First-principles data

trigonal NbTaZnSr3O9 (P3m1) by MACE-MPA-0+D3(BJ) (machine-learned potential) (remark: doubtful: the cell and its end members may not have kept one structure) → ΔH_mix relative to Sr3ZnTa2O9 (P-3m1) and Sr3ZnNb2O9 (P-3m1) -1.983 meV atom⁻¹